DFT-LDA gives a $\mathrm{Fe_{Co}}$ center in tetragonal cobalt distannide in I4/mcm (1 in every 8 substituted) (remark: doubtful: it includes the strain energy of another functional's geometry) a substitution energy of 0.30 eV.
DFT (PBEsol) predicts that a $\mathrm{V_{In}}^{0}$ center (next to 6 Pd) in monoclinic Pd-In compound PdIn in C2/m (30-site supercell, μ_In at the In-rich limit) has a formation energy E$_{f}$ of 1.65 eV.
r²SCAN+D3(BJ) predicts that a sheet of monoclinic InGaSSe in Cm (1 layer thick) has an effective mass of electrons of 0.31 mₑ.
r2SCAN meta-GGA predicts that trigonal CuZnOS(11$\bar{2}$0) in P3m1 (10.0 Å thick) has a near-Fermi-level density of states (DOS, window half-width ≈ 0.2 eV) of 0.504 states/eV per atom.
HSEsol gives AsBr6KLi2 in No. 148 a calculated minimum direct band gap of 4.038 eV.
HSE06 hybrid DFT predicts that a neutral Nb-on-W antisite (next to 2 Nb and 6 Ta) in Ta2NbW3 in Cmmm (36-atom cell, from the pure elements) (remark: doubtful: it includes the strain energy of another functional's geometry) has a formation energy E$_{f}$ of 0.18 eV.
r2SCAN meta-GGA predicts that a (010) film of Sc-Pt-Pd-Ga compound Sc$_{2}$PtPdGa$_{4}$ (film thickness ~8 Å, plane indexed on the ordered lattice) has a calculated bandgap energy of 0.00 eV.
r²SCAN+rVV10 gives rhombohedral W-Co compound WCo(10$\bar{1}$0) in R$\bar{3}$m (6.2 Å thick) a near-Fermi-level density of states (DOS, window half-width ≈ 0.2 eV) of 0.916 states/eV per atom, a degree of spin polarisation around E$_{F}$ of -17.31 % and a largest local spin magnetic moment μ$_{spin}$ of 1.939 μ_B.
r2SCAN meta-GGA predicts that a $\mathrm{Mo_{W}}^{0}$ center (site 3 of 3) in tetragonal Nb-W-Mo compound NbW$_{6}$Mo in P4/mmm (supercell size: 32 atoms) has a near-Fermi-level density of states (DOS, window half-width ≈ 0.4 eV) of 0.400 states/eV per atom.
HSE06 hybrid DFT gives CsCl-type CaPd(110) (12.3 Å thick) a calculated bandgap energy of 0.00 eV.
optB88-vdW gives O substituting for N in Co3CdN in Pm-3m (25% O) a near-Fermi-level density of states (DOS, window half-width ≈ 0.4 eV) of 1.003 states/eV per atom, a degree of spin polarisation around E$_{F}$ of -46.59 %, a total spin magnetic moment of the cell of 12.44 μ_B and a largest local spin magnetic moment μ$_{spin}$ of 1.085 μ_B.
r2SCAN meta-GGA predicts that a $\mathrm{V_{B}}^{0}$ center in trigonal HfZr$_{2}$B$_{6}$ (hafnium zirconium boride) in P$\bar{3}$1m (supercell size: 27 atoms) has a near-Fermi-level density of states (DOS, window half-width ≈ 0.4 eV) of 0.184 states/eV per atom.
DFT-LDA gives tetragonal AgBiSTe(100) in P4/nmm (11.7 Å thick) a work function of 5.06 eV.
DFT (PBEsol) predicts that a (11-20) film of dicalcium nitride (~7 Å thick, outermost Ca replaced by Mg) has an average nearest-neighbour interatomic distance of 2.083 angstrom, a vertical distance between the top and bottom atoms of 4.705 angstrom and a first-neighbor distance from a substitutional site to the film's host atoms of 1.996 angstrom.
DFT (PBEsol) predicts that the (10$\bar{1}$0) surface plane of trigonal Ba$_{2}$SrS$_{3}$ (barium strontium sulfide) in P$\bar{3}$m1 (15.2 Å thick) has a surface formation energy of 0.96 J/m2.
r2SCAN meta-GGA predicts that hexagonal Mg-La-Pt-Pd compound Mg$_{3}$La$_{3}$Pt$_{2}$Pd(10$\bar{1}$0) in P$\bar{6}$2m (13.2 Å thick) has a near-Fermi-level density of states (DOS, window half-width ≈ 0.2 eV) of 0.782 states/eV per atom.